Calculated properties

pentatungsten trisilicide (I4/mcm, tetragonal) by DFT-HSE06 (remark: not checked against measurements) -> spin-summed Fermi surface area 18.2 Å⁻², Fermi velocity averaged over the Fermi surface 4.99 ×10⁵ m/s, N(EF) 0.360 states/(eV atom)
ScPd (Pm-3m, cubic) by LAK (remark: not checked against measurements) -> spin-summed Fermi surface area 39.0 Å⁻², Fermi velocity averaged over the Fermi surface 7.51 ×10⁵ m/s, N(EF) 0.589 states/(eV atom)
TiRe (Pm-3m, cubic) by r²SCAN+SOC (remark: not checked against measurements) -> spin-summed Fermi surface area 45.9 Å⁻², Fermi velocity averaged over the Fermi surface 7.41 ×10⁵ m/s, N(EF) 0.647 states/(eV atom)
ScCu2Si2 (I4/mmm) by RPBE (remark: not checked against measurements) -> spin-summed Fermi surface area 16.2 Å⁻², Fermi velocity averaged over the Fermi surface 7.13 ×10⁵ m/s, N(EF) 0.226 states/(eV atom)
L12 Al3Lu by DFT-r2SCAN (remark: not checked against measurements) -> spin-summed Fermi surface area 23.1 Å⁻², Fermi velocity averaged over the Fermi surface 10.5 ×10⁵ m/s, N(EF) 0.277 states/(eV atom)
Li2PdAl (F-43m, cubic) by DFT-r2SCAN (remark: not checked against measurements) -> spin-summed Fermi surface area 37.0 Å⁻², Fermi velocity averaged over the Fermi surface 9.78 ×10⁵ m/s, N(EF) 0.348 states/(eV atom)
Zr3Al (Pm-3m, cubic) by DFT-PBEsol (remark: not checked against measurements) -> spin-summed Fermi surface area 21.3 Å⁻², Fermi velocity averaged over the Fermi surface 4.27 ×10⁵ m/s, N(EF) 0.655 states/(eV atom)
YMgCu4 (F-43m) by DFT-r2SCAN (remark: not checked against measurements) -> spin-summed Fermi surface area 23.2 Å⁻², Fermi velocity averaged over the Fermi surface 5.87 ×10⁵ m/s, N(EF) 0.395 states/(eV atom)